Calculated properties

(112̄0) La₂FeAlO₆ surface (R3̄, #148), 5.5 Å film by DFT-PBE (remark: not the ground state) => ionization energy 4.39 eV
Sn₂Pt₂S₇Se (Cm, #8) by PBE+D3(BJ) => energy of formation -0.49 eV/atom
MgPbO₂ (P4mm, #99), neutral oxygen vacancy, 32-atom cell by r2SCAN+D3(BJ) => calculated widest gap near the Fermi level 1.008 eV, calculated gap between filled and empty levels 0.000 eV
alpha-LiGaO₂ by DFT-PBEsol => lattice constant a 2.916 Å, lattice constant c 14.43 Å, density 5.094 g/cm³, mean distance to the nearest neighbour 2.038 Å, shortest distance between two atoms 2.004 Å; vs measured: a = 2.911, c = 14.47 Å (α, trigonal); LiGaO2 (orthorhombic, class 2mm, Pna21): density 4.19 g/cm³